| compound | symmetry | system | theory | Bader charge of one O atom 4.0 Å from the defect center [e] | Bader charge of one O atom 4.1 Å from the defect center [e] |
|---|---|---|---|---|---|
| monoclinic HfO2 | P2_1/c, No. 14 | Sc_Hf–Ti_Hf, defect charge of -1 | DFT (r2SCAN) | -1.36 | -1.33 |